BaIr₂In₉ intermetallic in P6/mmm, #191, r²SCAN geometry by GGA-PBEsol -> Fermi velocity averaged over the Fermi surface 6.55 ×10⁵ m/s
dissociation of adsorbed CH₃C(CH)N into adsorbed CH₃C(C)N and H on Mo(321) by rev-vdW-DF2 (remark: not checked against measurements) -> ΔEr (each adsorbed species calculated separately) -0.27 eV